Computed values

When a P atom occupying a S lattice site (PS) in tetragonal ordered KLiS₀.₅Se₀.₅ (space group P4mm) (substitution level 1/4) is calculated with r2SCAN+rVV10, the net spin moment of the cell is 1 μB and the largest spin moment on one atom is 0.504 μB.

When the (100) surface of NaMg2InSe4 (space group I-42m) (9.4 Å film) is calculated with PBEsol+D3, the electron affinity is 3.97 eV.

We ran HSE06 on rhombohedral In₃Al₂N₄As (space group R3m) and found that its density of states within about 0.2 eV of the Fermi level is 0.050 states/eV per atom.

We ran r2SCAN+SOC on monoclinic VAu (space group P2₁/m) and found that its density of states within about 0.2 eV of the Fermi level is 0.727 states/eV per atom and its mean Fermi velocity is 3.317 10⁵ m/s.

When a Zr atom occupying a La lattice site (ZrLa) in hexagonal La₃HfSb₅ (space group P6₃/mcm) (substitution level 1/12) is calculated with HISS (remark: doubtful: the average over energy may be far from the value at the Fermi level itself, and can even change the other way), the density of states within about 0.4 eV of the Fermi level is 0.235 states/eV per atom.

We ran r2SCAN+D3(BJ) on At2Br (space group C2) and found that its mean electron mass is 0.67 m_e.

When the (100) surface of RbAgHgTe2 (space group C2/m) (6.9 Å film) is calculated with HSE06, the electron affinity is 2.90 eV.

We ran r2SCAN on monoclinic Ta₆VMo₅C₂N₆ (space group Cm) (two solute atoms far from each other) (remark: doubtful: the reference from which the result counts may be unsound) and found that its interaction energy of the pair (negative for attraction) is 0.049 eV.